Simulation summary

At the TM level, Ti substituting for Ta in rock-salt TaC (Fm-3m) (1 in 27) shows a substitutional energy of -0.92 eV. At the r2SCAN meta-GGA level, Mn substituting for V in VRuGa (I4mm) (1 in 9) shows a substitutional energy of 0.41 eV. According to PET-OMAD-S (machine-learned potential), Pb on the Mo site (next to 2 V and 6 W) in VW5Mo6 (No. 71) (1 out of 12) has a substitutional energy of 3.05 eV. At the DFT (PBEsol) level, Ta on the Mo site (site 1 of 2) in α-NiMoO4 (1 out of 4) shows a substitutional energy of -1.57 eV. At the mBEEF level, As on the Zn site in stannite Cu2ZnSiTe4 (No. 121) (1 out of 4) (remark: doubtful: it includes the strain energy of another functional's geometry) shows a substitutional energy of 2.35 eV. According to DFT (PBEsol), In on the Si site (6-fold site) in BaSi4O9 (No. 188) (1 out of 8) has a substitutional energy of 5.83 eV. According to r²SCAN+D3(BJ), Ga on the B site (6-fold site) in Ru2B3 (No. 194) (1 out of 24) has a substitutional energy of 2.09 eV. According to HSE06 hybrid DFT, Pb on the Zn site in orthorhombic Cu2ZnSiS4 (1 out of 4) (remark: doubtful: it includes the strain energy of another functional's geometry) has a substitutional energy of 1.52 eV. At the rVV10 level, Mo on the In site (site 1 of 3) in In7Te10 (No. 155) (1 out of 14) (remark: doubtful: it includes the strain energy of another functional's geometry) shows a substitutional energy of 2.99 eV. According to r2SCAN meta-GGA, Hf on the Ba site in rhombohedral BaBiO3 (1 out of 8) (remark: doubtful) has a substitutional energy of -1.47 eV. According to DFT (PBEsol), Pt substituting for Ni in Ir2NiCu2Al3 (Cmm2) (1 in 4) has a substitutional energy of -0.29 eV. According to BLYP, Bi on the Sn site in Hf6MnSn2 (No. 189) (1 out of 6) (remark: doubtful: it includes the strain energy of another functional's geometry) has a substitutional energy of 0.49 eV. According to vdW-DF3-opt1, Te on the Sb site (site 2 of 2) in Zn3Sb2 (No. 2) (1 out of 12) (remark: doubtful: it includes the strain energy of another functional's geometry) has a substitutional energy of 0.06 eV. At the DFT (PBEsol) level, As on the Sb site (next to 3 Ca, 1 Hf and 2 Zr) in ordered CaHf0.5Zr0.5Sb2 (No. 10) (1 out of 16) shows a substitutional energy of -0.62 eV. According to HSE06 hybrid DFT, Sb on the Si site in CaSiN2 (No. 122) (1 out of 16) has a substitutional energy of 6.57 eV. At the r2SCAN meta-GGA level, Hg on the Ga site in GaAl5Sb6 (No. 146) (1 out of 4) (remark: doubtful) shows a substitutional energy of 1.14 eV. At the DFT (PBEsol) level, Sb on the Hg site (next to 1 Se and 3 Te) in Cd4Hg2Se3Te3 (No. 156) (1 out of 6) (remark: doubtful) shows a substitutional energy of 1.57 eV. At the MACE-MPA-0 (machine-learned potential) level, Ga substituting for Si in Fe5B2Si (Fmmm) (1 in 4) shows a substitutional energy of 1.04 eV. According to DFT (PBEsol), Hg on the Zn site in ordered Cd0.5Zn0.5Te (No. 115) (1 out of 8) has a substitutional energy of 0.51 eV. At the r²SCAN+D3(BJ)-ATM level, Bi substituting for Y (site 2 of 2) in Y2ZnO4 (C2/m) (1 in 8) (remark: doubtful: it includes the strain energy of another functional's geometry) shows a substitutional energy of 7.01 eV. At the SevenNet-l3i5 (machine-learned potential) level, Eu on the Sr site in Ba2SrIn (No. 123) (1 out of 8) shows a substitutional energy of 0.08 eV. At the OFR2 level, H substituting for O (site 3 of 4) in CaAl2O4 (P21/m) (1 in 16) (remark: doubtful: it includes the strain energy of another functional's geometry) shows a substitutional energy of 7.20 eV. According to DFT (PBEsol), Ir on the Fe site (next to 8 Fe) in D03 Fe3Al (1 out of 24) has a substitutional energy of 0.28 eV. At the SevenNet-l3i5 (machine-learned potential) level, O on the N site in cubic ZrN (1 out of 27) shows a substitutional energy of -1.44 eV.